Calculated properties

Compound & Space group & System & Functional & Remark & Result \\
\hline
Ti4AgCu & P4/mmm & - & MACE-MPA-0 (machine-learned potential) & - & formation energy from the elements -0.1 eV atom⁻¹ \\
orthorhombic TaWN2 (tantalum tungsten nitride) & Pmm2 & - & r²SCAN & - & lattice parameter a 2.882 Å; unit-cell edge length b 2.905 Å; c 5.027 Å \\
MnP-type PdSn(1 0 0) surface & - & 12.2 Å thick film & r²SCAN & doubtful & DOS near E_F (about ±0.2 eV) 0.360 states/eV per atom \\
rhombohedral intermetallic Au2In3Sn(10-11) surface & R-3m & 12.0 Å thick film & GGA-PBEsol & - & ⟨d_NN⟩ 2.795 Å; film thickness (nucleus to nucleus) 11.48 Å; minimum interatomic distance 2.685 Å \\